an N dangling bond (backed by three Ga) with O in place of the N near the interface of SiO2 on the polar faces of GaN (d = 1.1 Å into GaN, interface 2: N-polar GaN(000-1)/SiO2) was studied in HSE06 (remark: one site in one model; shallow levels aren't counted), where its stable charge state for EF from EV to EC in GaN equals 0.00 e.
an O vacancy with added 2 F near the interface of Al2O3 on GaN(0001) (0.8 Å into the amorphous Al2O3 from interface 1, the Ga face, (0001), of GaN against Al2O3) was studied in HISS (remark: one site in one model; shallow levels aren't counted), where its stable charge state for EF from EV to EC in GaN equals 0.00 e.
interstitial H near the Si3N4/GaN interfaces on both polar faces (Si3N4 side of interface 2 between N-polar GaN(000-1) and amorphous Si3N4, depth 0.9 Å, coordinated by 1 N in the +1 charge state and 1 Si in the -1 state) was studied in r2SCAN (remark: one site in one model; shallow levels aren't counted), where its stable charge state for EF from EV to EC in GaN equals 1 e.
an N vacancy near the interface of Al0.25Ga0.75N strained in-plane to the GaN(0001) lattice (in Al0.25Ga0.75N, 6.1 Å from interface 1 (GaN (0001), Ga face, against Al0.25Ga0.75N), 1 Al + 3 Ga neighbours) was studied in r2SCAN (remark: one site in one model; shallow levels aren't counted), where its stable charge state for EF from EV to EC in GaN equals 1 e.